Si4GeSn3 [Pmm2], +1.6% biaxial strain in the (010) plane, other dimensions held by r²SCAN (remark: without LO-TO splitting) => top optical phonon 415 cm⁻¹
MoHfGe [No. 62], +0.5% biaxial strain parallel to (010) by HSE06 => volume 17.1 Å³ per atom
In4BP5 [No. 160] by LDA (remark: doubtful: it includes the strain energy of another functional's geometry) => energy of formation 0.01 eV per atom
NiZr4Ge [No. 97] by PBEsol => elastic constant C33 124.6 GPa, elastic constant C44 53.54 GPa, Drude plasma energy (mean over directions) 2.921 eV, Drude plasma energy (in the basal plane) 2.641 eV, Drude plasma energy (along c) 3.412 eV, resistivity times mean free path, ρλ (mean over directions) 15.09 10⁻¹⁶ Ω m²